DFT results

compound	space group	case	theory	result
Mg₂ZnO₃	I4/mmm	+0.75% biaxial strain in the (001) plane	GGA-PBEsol	static dielectric constant 14.5
AlVGe₂	R3m	at 20 GPa	revPBE	mean density of states in a window of roughly ±0.2 eV centred on EF 1.286 states/eV per atom; ⟨vF⟩ 3.028 10⁵ m/s